{"compound": "Nb3W2Mo2", "space_group": "P-1", "method": "r2SCAN meta-GGA", "formation energy [eV/atom]": -0.06}
{"compound": "Pd3CuGa4", "space_group": "R3", "method": "r2SCAN meta-GGA", "formation energy [eV/atom]": -0.52}
{"compound": "LaAgC", "space_group": "C2/m", "method": "r2SCAN meta-GGA", "formation energy [eV/atom]": -0.27}
{"compound": "Sc2CoSi", "space_group": "Amm2", "method": "r2SCAN meta-GGA", "formation energy [eV/atom]": -0.54}
{"compound": "MgZnIn14", "space_group": "P4/mmm", "method": "r2SCAN meta-GGA", "formation energy [eV/atom]": 0.01}
{"compound": "Gd3MoO7", "space_group": "Pnma", "method": "r2SCAN+U", "formation energy [eV/atom]": -3.31}
{"compound": "Ge3Te4", "space_group": "C2/m", "method": "r2SCAN+rVV10", "formation energy [eV/atom]": 0.01}
{"compound": "Mg3Pd2Zn2Ga4", "space_group": "P-3m1", "method": "r2SCAN meta-GGA", "formation energy [eV/atom]": -0.32}
{"compound": "AgAu8Ga6", "space_group": "R-3", "method": "r2SCAN meta-GGA", "formation energy [eV/atom]": -0.15}
{"compound": "Zn5Bi", "space_group": "P6/mmm", "method": "r2SCAN meta-GGA", "formation energy [eV/atom]": 0.15}
{"compound": "Hf2Pd4In3", "space_group": "P-3m1", "method": "r2SCAN meta-GGA", "formation energy [eV/atom]": -0.58}
{"compound": "Li2SrNpBr8", "space_group": "P-1", "method": "r2SCAN+U", "formation energy [eV/atom]": -1.83}
{"compound": "C22H30N4O6", "space_group": "P-1", "method": "r2SCAN+rVV10", "formation energy [eV/atom]": -0.27}
{"compound": "C20H12N4S2Se2", "space_group": "P21/c", "method": "r2SCAN+rVV10", "formation energy [eV/atom]": 0.10}
{"compound": "BaV2MoO8", "space_group": "C2/m", "method": "r2SCAN+U", "formation energy [eV/atom]": -2.54}
{"compound": "YbRhF6", "space_group": "Fm-3m", "method": "r2SCAN meta-GGA", "formation energy [eV/atom]": -2.90}
{"compound": "WBr2Cl2", "space_group": "C2/m", "method": "r2SCAN+U+rVV10", "formation energy [eV/atom]": -0.76}
{"compound": "Tl2PbV3F12", "space_group": "C2/m", "method": "r2SCAN+U", "formation energy [eV/atom]": -2.81}
{"compound": "V5CrGa2", "space_group": "I4/mmm", "method": "r2SCAN meta-GGA", "formation energy [eV/atom]": -0.17}
{"compound": "C4H7K3O12P2", "space_group": "P-1", "method": "r2SCAN+rVV10", "formation energy [eV/atom]": -1.50}
{"compound": "Y10Mg3Ru", "space_group": "P63/mmc", "method": "r2SCAN meta-GGA", "formation energy [eV/atom]": -0.13}
{"compound": "Sr2Pt3O8", "space_group": "C2/m", "method": "r2SCAN meta-GGA", "formation energy [eV/atom]": -1.49}
{"compound": "Rh2FeAl", "space_group": "Fm-3m", "method": "r2SCAN meta-GGA", "formation energy [eV/atom]": -0.72}
{"compound": "Sr2Ga5Ge3", "space_group": "P-4m2", "method": "r2SCAN meta-GGA", "formation energy [eV/atom]": -0.35}
{"compound": "Li2YSc3S6", "space_group": "C2/m", "method": "r2SCAN meta-GGA", "formation energy [eV/atom]": -2.10}
{"compound": "KNaMoO2F4", "space_group": "P4/nmm", "method": "r2SCAN meta-GGA", "formation energy [eV/atom]": -2.60}
{"compound": "CaAgZnGa2", "space_group": "I-4m2", "method": "r2SCAN meta-GGA", "formation energy [eV/atom]": -0.35}
{"compound": "AgInBr5", "space_group": "C2/c", "method": "r2SCAN+rVV10", "formation energy [eV/atom]": -0.63}
{"compound": "NaPt3B", "space_group": "P6/mmm", "method": "r2SCAN meta-GGA", "formation energy [eV/atom]": -0.51}
{"compound": "AuPI3", "space_group": "P-1", "method": "r2SCAN+rVV10", "formation energy [eV/atom]": -0.04}
{"compound": "Mn3Ni4Ge4", "space_group": "Immm", "method": "r2SCAN meta-GGA", "formation energy [eV/atom]": -0.26}
{"compound": "Ba8Ni2Ag", "space_group": "C2/m", "method": "r2SCAN meta-GGA", "formation energy [eV/atom]": 0.04}